{"formula": "TiSiO₄", "sg": "Pmc2₁, No. 26", "xc": "DFT (PBEsol)", "remark": "doubtful", "CBM effective mass [m_e]": 2.17}
{"formula": "Al₄AsPSb₂", "sg": "Pm, No. 6", "xc": "DFT (PBE)", "CBM effective mass [m_e]": 0.33}
{"formula": "ordered Mg₀.₂Zn₀.₈S", "sg": "R3m, No. 160", "case": "+2% biaxial strain in the (0001) plane", "xc": "DFT-LDA", "CBM effective mass [m_e]": 0.17}
{"formula": "LaScO3", "sg": "P3m1", "xc": "DFT (PBEsol)", "CBM effective mass [m_e]": 1.01}
{"formula": "WSe₃", "sg": "P4/ncc, No. 130", "xc": "PW91", "CBM effective mass [m_e]": 0.71}
{"formula": "ordered GaP₀.₅As₀.₅", "sg": "Pm, No. 6", "case": "+2.4% biaxial strain in the (010) plane", "xc": "GLLB-SC", "remark": "doubtful", "CBM effective mass [m_e]": 0.18}
{"formula": "anatase (TiO₂)", "case": "-3% biaxial strain in the (100) plane", "xc": "DFT (PBEsol)", "CBM effective mass [m_e]": 0.54, "expt.": "unstrained TiO2 (anatase, I41/amd): electron mass = 1 m_e (approximate)"}
{"formula": "HfO2", "sg": "P42/nmc", "xc": "optB88-vdW", "remark": "doubtful: the result may have an error that comes from the set-up or the analysis", "CBM effective mass [m_e]": 0.87}
{"formula": "Ba₂LaSbO₆", "sg": "R3̄, No. 148", "case": "+1.5% shear strain between [1-100] and [11-20]", "xc": "DFT (PBEsol)", "remark": "doubtful", "CBM effective mass [m_e]": 0.62}
{"formula": "Ga₂Al₂SbAs₃", "sg": "P4̄m2, No. 115", "xc": "rev-vdW-DF2", "CBM effective mass [m_e]": 0.04}
{"formula": "MgGeSb₂", "sg": "Pna2₁, No. 33", "case": "-1% biaxial strain in the (001) plane", "xc": "DFT (PBEsol)", "remark": "doubtful: the gap is so narrow that the bands may be inverted", "CBM effective mass [m_e]": 0.34}
{"formula": "GeC4Si3", "sg": "P3m1", "case": "at 10 GPa", "xc": "GFN1-xTB (tight binding)", "CBM effective mass [m_e]": 0.50}
{"formula": "ZnCdP₂S₆", "case": "2D sheet", "xc": "DFT (PBE)", "CBM effective mass [m_e]": 0.26}
{"formula": "InGa₂P₃", "sg": "Cm, No. 8", "case": "+0.75% uniaxial strain along [100]", "xc": "r2SCAN meta-GGA", "CBM effective mass [m_e]": 0.29}
{"formula": "SnGeSi2O8", "sg": "C2", "case": "-0.8% uniaxial strain along [100]", "xc": "r2SCAN+rVV10", "CBM effective mass [m_e]": 0.54}
{"formula": "W3MoO12", "sg": "I4mm", "case": "-1% uniaxial strain along [110]", "xc": "DFT-LDA", "remark": "doubtful", "CBM effective mass [m_e]": 0.22}